Computed values

Q: What does PBEsol give for rhombohedral perovskite lanthanum aluminum oxide (under biaxial strain of -1% in the (0001) plane)?
A: The ε$_{⊥}$ (normal to the (0001) plane) is 0.489 %.

Q: What does PBE give for trigonal In$_{2}$AlP$_{2}$As (P3m1) (under biaxial strain of +3% in the (0001) plane)?
A: The ε$_{⊥}$ (normal to the (0001) plane) is -1.497 %.

Task: estimate the r2SCAN result for rhombohedral GeCSi$_{6}$ (R3) (under biaxial strain of -2% in the (0001) plane).
Answer: ε$_{⊥}$ (normal to the (0001) plane) 1.650 %

Q: What does LDA give for hexagonal manganese(II) telluride (P6$_{3}$/mmc) (under biaxial strain of +1.2% in the (0001) plane)?
A: The ε$_{⊥}$ (normal to the (0001) plane) is -0.686 %.

Q: What does PBEsol give for rhombohedral W$_{4}$Mo (R-3m) (under biaxial strain of +2% in the (0001) plane)?
A: The ε$_{⊥}$ (normal to the (0001) plane) is -1.588 %.

Q: What does r2SCAN give for hexagonal K$_{6}$ZnSe$_{4}$ (P6$_{3}$mc) (under biaxial strain of +0.75% in the (0001) plane)?
A: The ε$_{⊥}$ (normal to the (0001) plane) is -0.746 %.

Task: estimate the PBEsol result for trigonal Pb$_{3}$Se$_{2}$Te (P-3m1) (under biaxial strain of -1.5% in the (0001) plane).
Answer: ε$_{⊥}$ (normal to the (0001) plane) 1.637 %

Q: What does rev-vdW-DF2 give for hexagonal TaMoSe$_{4}$ (P-6m2) (under biaxial strain of -1.2% in the (0001) plane)?
A: The ε$_{⊥}$ (normal to the (0001) plane) is 0.498 %.

Q: What does r2SCAN+rVV10 give for Sn3PtSe8 (P-3m1) (-0.8% biaxial strain in the (0001) plane)?
A: The ε$_{⊥}$ (normal to the (0001) plane) is 0.982 %.

Task: estimate the PBE result for CuPt-ordered InGaAs2 (R3m) (+2.4% biaxial strain in the (0001) plane).
Answer: ε$_{⊥}$ (normal to the (0001) plane) -1.183 %

Q: What does PBE give for ζ′-Ag$_{2}$Ga (under biaxial strain of -0.5% in the (0001) plane)?
A: The ε$_{⊥}$ (normal to the (0001) plane) is 0.365 %.

Task: estimate the PBEsol result for trigonal Sc$_{2}$GaAlN$_{4}$ (P3m1) (under biaxial strain of -2% in the (0001) plane).
Answer: ε$_{⊥}$ (normal to the (0001) plane) 2.050 %

Task: estimate the PBE result for MnGeO3 (R3c) (-2.4% biaxial strain in the (0001) plane).
Answer: ε$_{⊥}$ (normal to the (0001) plane) 2.163 %

Q: What does PBE give for hexagonal EuAg$_{5}$ (P6/mmm) (under biaxial strain of -0.5% in the (0001) plane)?
A: The ε$_{⊥}$ (normal to the (0001) plane) is 0.420 %.

Task: estimate the PBEsol result for trigonal Na$_{2}$AgI$_{3}$ (P-3m1) (under biaxial strain of +1.6% in the (0001) plane).
Answer: ε$_{⊥}$ (normal to the (0001) plane) -1.700 %

Q: What does PBEsol give for hexagonal TaSiC$_{2}$ (P6$_{3}$mc) (under biaxial strain of +3.6% in the (0001) plane)?
A: The ε$_{⊥}$ (normal to the (0001) plane) is -2.821 %.